Li2PtH4 in I4/mmm
functional: r²SCAN+rVV10
mean refractive index change per unit pressure: 22.28 10⁻³ per GPa
largest stress-optical coefficient: 39.1 per TPa
largest longitudinal-mode acousto-optic figure of merit: 28.89 10⁻¹⁵ s³/kg
maximum n⁷p²/(ρv) for Brillouin scattering: 521 10⁻⁹ m² s/kg

Br8 Cd1 F32 Rb6 in P422
functional: r²SCAN+rVV10
mean refractive index change per unit pressure: 23.02 10⁻³ per GPa
largest longitudinal-mode acousto-optic figure of merit: 33.38 10⁻¹⁵ s³/kg
maximum n⁷p²/(ρv) for Brillouin scattering: 304.6 10⁻⁹ m² s/kg

Ba2NH in R-3m
functional: r²SCAN+rVV10
mean refractive index change per unit pressure: 34.28 10⁻³ per GPa
largest stress-optical coefficient: 65.02 per TPa
largest longitudinal-mode acousto-optic figure of merit: 72.6 10⁻¹⁵ s³/kg
maximum n⁷p²/(ρv) for Brillouin scattering: 2804.1 10⁻⁹ m² s/kg

Cs2 F4 O1 Ti1 in P4/nmm
functional: r²SCAN+rVV10
mean refractive index change per unit pressure: 20.65 10⁻³ per GPa
largest stress-optical coefficient: 25.4 per TPa
largest longitudinal-mode acousto-optic figure of merit: 48.65 10⁻¹⁵ s³/kg
maximum n⁷p²/(ρv) for Brillouin scattering: 292.9 10⁻⁹ m² s/kg

Ba2 Cl1 P1 in R-3m
functional: r²SCAN+rVV10
mean refractive index change per unit pressure: 33.94 10⁻³ per GPa
largest stress-optical coefficient: 21.26 per TPa
largest longitudinal-mode acousto-optic figure of merit: 84.29 10⁻¹⁵ s³/kg
maximum n⁷p²/(ρv) for Brillouin scattering: 1227 10⁻⁹ m² s/kg

Cs1 F2 Tl1 in C2/c
functional: r²SCAN+rVV10
mean refractive index change per unit pressure: 30.22 10⁻³ per GPa
largest stress-optical coefficient: 26.4 per TPa
largest longitudinal-mode acousto-optic figure of merit: 38.6 10⁻¹⁵ s³/kg
maximum n⁷p²/(ρv) for Brillouin scattering: 270.2 10⁻⁹ m² s/kg

SrTa2Cl12 in Pa-3
functional: r²SCAN+rVV10
mean refractive index change per unit pressure: 43.97 10⁻³ per GPa
largest stress-optical coefficient: 18.18 per TPa
largest longitudinal-mode acousto-optic figure of merit: 51 10⁻¹⁵ s³/kg
maximum n⁷p²/(ρv) for Brillouin scattering: 700.1 10⁻⁹ m² s/kg

Cu1 O1 Rb1 in Cmcm
functional: r²SCAN+rVV10
mean refractive index change per unit pressure: 28.03 10⁻³ per GPa
largest stress-optical coefficient: 60.5 per TPa
largest longitudinal-mode acousto-optic figure of merit: 202.36 10⁻¹⁵ s³/kg
maximum n⁷p²/(ρv) for Brillouin scattering: 1073.2 10⁻⁹ m² s/kg

β-VO(PO4)
functional: r²SCAN+rVV10
mean refractive index change per unit pressure: 18.32 10⁻³ per GPa
largest stress-optical coefficient: 11.52 per TPa
largest longitudinal-mode acousto-optic figure of merit: 30 10⁻¹⁵ s³/kg
maximum n⁷p²/(ρv) for Brillouin scattering: 1094.7 10⁻⁹ m² s/kg

Ca1 Cu1 F1 Te1 in P4/nmm
functional: r²SCAN+rVV10
mean refractive index change per unit pressure: 3.20 10⁻³ per GPa
largest longitudinal-mode acousto-optic figure of merit: 3.12 10⁻¹⁵ s³/kg
maximum n⁷p²/(ρv) for Brillouin scattering: 609.3 10⁻⁹ m² s/kg

ScICl4 in C2/c
functional: r²SCAN+rVV10
mean refractive index change per unit pressure: 72.20 10⁻³ per GPa
largest longitudinal-mode acousto-optic figure of merit: 97.01 10⁻¹⁵ s³/kg
maximum n⁷p²/(ρv) for Brillouin scattering: 1843.2 10⁻⁹ m² s/kg

Br3 F1 K2 Pd1 in Amm2
functional: r2SCAN meta-GGA
mean refractive index change per unit pressure: 64.54 10⁻³ per GPa
largest stress-optical coefficient: 75.01 per TPa
largest longitudinal-mode acousto-optic figure of merit: 268.4 10⁻¹⁵ s³/kg

Cs1 F6 V1 in R-3
functional: r²SCAN+rVV10
mean refractive index change per unit pressure: 30.54 10⁻³ per GPa
largest longitudinal-mode acousto-optic figure of merit: 28.62 10⁻¹⁵ s³/kg
maximum n⁷p²/(ρv) for Brillouin scattering: 282 10⁻⁹ m² s/kg

Br1 H2 I1 Sr2 in P4mm
functional: r2SCAN meta-GGA
mean refractive index change per unit pressure: 32.67 10⁻³ per GPa
largest stress-optical coefficient: 18.66 per TPa
largest longitudinal-mode acousto-optic figure of merit: 72.2 10⁻¹⁵ s³/kg

Cs2 Hf1 Se3 in Cmcm
functional: r²SCAN+rVV10
mean refractive index change per unit pressure: 40.90 10⁻³ per GPa
largest stress-optical coefficient: 37.89 per TPa
largest longitudinal-mode acousto-optic figure of merit: 137.8 10⁻¹⁵ s³/kg
maximum n⁷p²/(ρv) for Brillouin scattering: 1149.5 10⁻⁹ m² s/kg

Ba1 H1 I1 in P4/nmm
functional: r²SCAN+rVV10
mean refractive index change per unit pressure: 25.44 10⁻³ per GPa
largest stress-optical coefficient: 9.67 per TPa
largest longitudinal-mode acousto-optic figure of merit: 34.1 10⁻¹⁵ s³/kg

Al1 Cs1 Se2 in C2/c
functional: r2SCAN meta-GGA
mean refractive index change per unit pressure: 54.97 10⁻³ per GPa
largest stress-optical coefficient: 35.09 per TPa
largest longitudinal-mode acousto-optic figure of merit: 82.2 10⁻¹⁵ s³/kg

O2 Te1 in P2_12_12_1
functional: r²SCAN+rVV10
mean refractive index change per unit pressure: 20.86 10⁻³ per GPa
largest longitudinal-mode acousto-optic figure of merit: 56.41 10⁻¹⁵ s³/kg
maximum n⁷p²/(ρv) for Brillouin scattering: 1063 10⁻⁹ m² s/kg

I1 La1 S1 in Pbca
functional: r²SCAN+rVV10
mean refractive index change per unit pressure: 24.06 10⁻³ per GPa
largest stress-optical coefficient: 19.93 per TPa
largest longitudinal-mode acousto-optic figure of merit: 44.91 10⁻¹⁵ s³/kg
maximum n⁷p²/(ρv) for Brillouin scattering: 695 10⁻⁹ m² s/kg

KBiO2 in C2/c
functional: r²SCAN+rVV10
mean refractive index change per unit pressure: 26.29 10⁻³ per GPa
largest stress-optical coefficient: 37.1 per TPa
largest longitudinal-mode acousto-optic figure of merit: 56.71 10⁻¹⁵ s³/kg
maximum n⁷p²/(ρv) for Brillouin scattering: 665 10⁻⁹ m² s/kg

cubic Mg3AsBr3
functional: r²SCAN+rVV10
mean refractive index change per unit pressure: -0.47 10⁻³ per GPa
largest stress-optical coefficient: 7.62 per TPa
largest longitudinal-mode acousto-optic figure of merit: 1.25 10⁻¹⁵ s³/kg
maximum n⁷p²/(ρv) for Brillouin scattering: 12.0 10⁻⁹ m² s/kg

Cl1 Hg3 S4 Sb1 in P6_3mc
functional: r²SCAN+rVV10
mean refractive index change per unit pressure: 60.89 10⁻³ per GPa
largest stress-optical coefficient: 30.68 per TPa
largest longitudinal-mode acousto-optic figure of merit: 497 10⁻¹⁵ s³/kg
maximum n⁷p²/(ρv) for Brillouin scattering: 2628.8 10⁻⁹ m² s/kg

CsRbBr4Cl2 in Pmn21
functional: r²SCAN+rVV10
mean refractive index change per unit pressure: 59.68 10⁻³ per GPa
largest stress-optical coefficient: 116.43 per TPa
largest longitudinal-mode acousto-optic figure of merit: 179 10⁻¹⁵ s³/kg
maximum n⁷p²/(ρv) for Brillouin scattering: 2067.9 10⁻⁹ m² s/kg

TeCl4 in Fdd2
functional: r²SCAN+rVV10
mean refractive index change per unit pressure: 106.11 10⁻³ per GPa
largest stress-optical coefficient: 56.97 per TPa
largest longitudinal-mode acousto-optic figure of merit: 245.2 10⁻¹⁵ s³/kg
maximum n⁷p²/(ρv) for Brillouin scattering: 2226.1 10⁻⁹ m² s/kg

O4 Tc1 Tl1 in I4_1/a
functional: r²SCAN+rVV10
mean refractive index change per unit pressure: 75.66 10⁻³ per GPa
largest longitudinal-mode acousto-optic figure of merit: 316.8 10⁻¹⁵ s³/kg
maximum n⁷p²/(ρv) for Brillouin scattering: 3592.8 10⁻⁹ m² s/kg

F1 K3 Te1 in Pm-3m
functional: r2SCAN meta-GGA
mean refractive index change per unit pressure: 7.79 10⁻³ per GPa
largest stress-optical coefficient: 14.06 per TPa
largest longitudinal-mode acousto-optic figure of merit: 2.80 10⁻¹⁵ s³/kg

B1 K1 Na2 P2 in C2/m
functional: r²SCAN+rVV10
mean refractive index change per unit pressure: 14.54 10⁻³ per GPa
largest longitudinal-mode acousto-optic figure of merit: 17.5 10⁻¹⁵ s³/kg
maximum n⁷p²/(ρv) for Brillouin scattering: 1619 10⁻⁹ m² s/kg

Tl4HgI2Br4 in P4/mnc
functional: r²SCAN+rVV10
mean refractive index change per unit pressure: 71.33 10⁻³ per GPa
largest stress-optical coefficient: 78.8 per TPa
largest longitudinal-mode acousto-optic figure of merit: 308.58 10⁻¹⁵ s³/kg
maximum n⁷p²/(ρv) for Brillouin scattering: 1553.8 10⁻⁹ m² s/kg

Ag1 F1 Pb1 S1 in P4/nmm
functional: r²SCAN+rVV10
mean refractive index change per unit pressure: 6.69 10⁻³ per GPa
largest stress-optical coefficient: 30.08 per TPa
largest longitudinal-mode acousto-optic figure of merit: 17.55 10⁻¹⁵ s³/kg
maximum n⁷p²/(ρv) for Brillouin scattering: 586 10⁻⁹ m² s/kg

F2 Rb1 in I4/mmm
functional: r2SCAN meta-GGA
mean refractive index change per unit pressure: 28.95 10⁻³ per GPa
largest longitudinal-mode acousto-optic figure of merit: 63.12 10⁻¹⁵ s³/kg
maximum n⁷p²/(ρv) for Brillouin scattering: 817.7 10⁻⁹ m² s/kg

Au1 Cs1 Te1 in Pmma
functional: r²SCAN+rVV10
mean refractive index change per unit pressure: 110.47 10⁻³ per GPa
largest stress-optical coefficient: 318.55 per TPa
largest longitudinal-mode acousto-optic figure of merit: 2020.84 10⁻¹⁵ s³/kg
maximum n⁷p²/(ρv) for Brillouin scattering: 7357 10⁻⁹ m² s/kg

Li1 Sc1 Se2 in R-3m
functional: r²SCAN+rVV10
mean refractive index change per unit pressure: 19.44 10⁻³ per GPa
largest stress-optical coefficient: 10.39 per TPa
largest longitudinal-mode acousto-optic figure of merit: 30.31 10⁻¹⁵ s³/kg
maximum n⁷p²/(ρv) for Brillouin scattering: 875 10⁻⁹ m² s/kg